First-principles data

At the PBEsol ΔSCF on r2SCAN+rVV10 geometries level, a Si atom (bonded to H and 3 N) of intact adsorbed SiH(NMe2)3 on bare Si(100) slab with p(2×2) dimer buckling (surface coverage 0.85 nm⁻²) (remark: its lab check passed, but had no case like this; at best metastable, as a reacted form is lower) shows a core-level Si 2p3/2 binding energy (from the vacuum level of the adsorbate-free surface, calibrated to one measured line) of 107.79 eV and a core-level Si 2p3/2 binding-energy shift (relative to the substrate's own line) of 3.45 eV. At the RPBE ΔSCF on r2SCAN+rVV10 geometries level, a surface Si atom (bonded to 4 Ni and Si, and to O of the adsorbate; 0.1 Å below the adsorbate-free surface's top heavy atom; one of 2 alike) beside intact adsorbed acetylacetone (enol) on pristine (010) facet of Pnma NiSi (smallest lattice constant b) (surface coverage 0.89 nm⁻²) (remark: its lab check passed, but had no case like this; the thin slab distorts; the surface is metastable, as it has a lower form) shows a core-level Si 2p3/2 binding energy (from the Fermi level, calibrated to one measured line) of 100.07 eV and a core-level Si 2p3/2 binding-energy shift (relative to the substrate's own line) of 0.39 eV. At the PBEsol ΔSCF on r2SCAN+rVV10 geometries level, a surface Si atom (bonded to 3 Co and 3 Si, and to Co of the adsorbate; 0.1 Å above the adsorbate-free surface's top heavy atom) beside intact adsorbed CoCp(CO)2 on clean CoSi₂(111) with the surface stacking sequence Si/Co/Si (surface coverage 0.91 nm⁻²) (remark: its lab check passed, but had no case like this; partly dissociated, with a bond stretched by over 18%) shows a core-level Si 2p3/2 binding energy (from the Fermi level, calibrated to one measured line) of 99.30 eV and a core-level Si 2p3/2 binding-energy shift (relative to the substrate's own line) of -0.28 eV. At the r2SCAN ΔSCF on r2SCAN+rVV10 geometries level, a surface Si atom (bonded to 2 Si and 4 Ti, and to Ru of the adsorbate; 0.1 Å above the adsorbate-free surface's top heavy atom) beside intact adsorbed RuCp2 on clean (001) face of TiSi₂ in the C54 structure (surface coverage 0.64 nm⁻²) (remark: its lab check passed, but had no case like this; the thin slab distorts; the surface is metastable, as it has a lower form; partly dissociated, with a bond stretched by over 18%) shows a core-level Si 2p3/2 binding energy (from the Fermi level, calibrated to one measured line) of 99.24 eV, a core-level Si 2p3/2 binding-energy shift (relative to the substrate's own line) of 0.27 eV, an initial-state part of the Si 2p3/2 shift (relative to the substrate's own line) of 0.30 eV and a final-state (screening) part of the Si 2p3/2 shift (relative to the substrate's own line) of -0.03 eV. According to RPBE ΔSCF on r2SCAN+rVV10 geometries, a Si atom (in CH3Cl2Si; bonded to C and 2 Cl, and to O of the surface) of reacted SiMeCl3 (split into CH3Cl2Si (on Ir and O) and Cl (on Ir)) on Ir(111), with a quarter layer of O in fcc hollows (2×2) (coverage 0.98 per nm²) (remark: its lab check passed, but had no case like this; other products may be lower) has a core-level Si 2p3/2 binding energy (from the Fermi level, calibrated to one measured line) of 101.34 eV. According to HSE06 ΔSCF on r2SCAN+rVV10 geometries, a Si atom (in C6H16NSi; bonded to N and 2 C, and to O of the surface) of the adsorbed product of the step O-H* + SiMe3(NEt2) → O-SiMe2(NEt2)* + CH4 on amorphous SiO₂ bearing 4.1 OH groups per square nanometer (surface coverage 0.69 nm⁻²) (remark: its lab check passed, but had no case like this; one small patch, and a learned potential made the glass; the surface is metastable, as it has a lower form; the product may have lower forms) has a core-level Si 2p3/2 binding energy (from the vacuum level of the adsorbate-free surface, calibrated to one measured line) of 106.99 eV and a core-level Si 2p3/2 binding-energy shift (relative to the substrate's own line) of -1.92 eV. According to PBEsol ΔSCF on r2SCAN+rVV10 geometries, a surface Si atom (bonded to 3 Ge, and to C of the adsorbate; level with the adsorbate-free surface's top heavy atom) beside reacted CH2 (turned into CH3 (with H from the slab, on Si)) on (2×1)-reconstructed Si₀.₅Ge₀.₅(100) with each dimer atom capped by a single H (surface coverage 0.82 nm⁻²) (remark: one random arrangement of the alloy; other products may be lower) has a core-level Si 2p3/2 binding energy (from the vacuum level of the adsorbate-free surface, calibrated to one measured line) of 104.30 eV and a core-level Si 2p3/2 binding-energy shift (relative to the substrate's own line) of 0.22 eV. At the PBEsol ΔSCF on r2SCAN+rVV10 geometries level, a Si atom (in SiH; bonded to H, and to 2 Ru of the surface) of reacted SiH3Cl (split into SiH (on Ru), 2 × H (on Ru) and Cl (on Al and Ru)) on bare (110) face of RuAl (surface coverage 1.00 nm⁻²) (remark: its lab check passed, but had no case like this; other products may be lower) shows a core-level Si 2p3/2 binding energy (from the Fermi level, calibrated to one measured line) of 99.34 eV. At the PBEsol ΔSCF on r2SCAN+rVV10 geometries level, a Si atom (in SiH3; bonded to 3 H, and to 2 Hf of the surface) of reacted Si2H6 (split into SiH3 (on O) and SiH3 (on Hf)) on bare monoclinic HfO2(-111) (coverage 0.76 per nm²) (remark: its lab check passed, but had no case like this; other products may be lower) shows a core-level Si 2p3/2 binding energy (from the vacuum level of the adsorbate-free surface, calibrated to one measured line) of 104.57 eV. At the PBEsol ΔSCF on r2SCAN+rVV10 geometries level, a Si atom (in C3H9Si; bonded to 3 C, and to O of the surface) of reacted SiMe3Cl (split into C3H9Si (on O) and Cl (on Mo)) on Mo(110)-(2×1) with 0.5 ML of O in threefold hollow sites (surface coverage 0.89 nm⁻²) (remark: its lab check passed, but had no case like this; other products may be lower) shows a core-level Si 2p3/2 binding energy (from the Fermi level, calibrated to one measured line) of 100.80 eV. According to r2SCAN ΔSCF on r2SCAN+rVV10 geometries, a Si atom (in C3H9Si; bonded to 3 C, and to N of the surface) of the adsorbed product of the step SiMe3(NMe2) → SiMe3* + NMe2* on bare AlN(10-10) (coverage 1.08 per nm²) (remark: its lab check passed, but had no case like this; the product may have lower forms) has a core-level Si 2p3/2 binding energy (from the vacuum level of the adsorbate-free surface, calibrated to one measured line) of 105.76 eV. According to PBEsol ΔSCF on r2SCAN+rVV10 geometries, a Si atom (bonded to N and 3 C) of intact adsorbed SiMe3(NMe2) on adsorbate-free Co(0001) (surface coverage 1.19 nm⁻²) (remark: its lab check passed, but had no case like this; the hole is probably overscreened in this small cell) has a core-level Si 2p3/2 binding energy (from the Fermi level, calibrated to one measured line) of 100.94 eV. According to PBEsol ΔSCF on r2SCAN+rVV10 geometries, a surface Si atom (bonded to 4 N, and to O of the adsorbate; 1.7 Å below the adsorbate-free surface's top heavy atom) beside intact adsorbed MeCHO on amorphous Si3N4 with 4.3 NH2 and 4.3 NH per nm² (coverage 0.86 per nm²) (remark: its lab check passed, but had no case like this; one small patch, and a learned potential made the glass; the surface is metastable, as it has a lower form; at best metastable, as a reacted form is lower) has a core-level Si 2p3/2 binding energy (from the vacuum level of the adsorbate-free surface, calibrated to one measured line) of 105.25 eV and a core-level Si 2p3/2 binding-energy shift (relative to the substrate's own line) of 0.14 eV. According to r2SCAN ΔSCF on r2SCAN+rVV10 geometries, a Si atom (bonded to O and 3 C) of intact adsorbed SiMe3(OMe) on bare Ru(0001) (coverage 0.99 per nm²) (remark: its lab check passed, but had no case like this; the hole is probably overscreened in this small cell) has a core-level Si 2p3/2 binding energy (from the Fermi level, calibrated to one measured line) of 101.35 eV.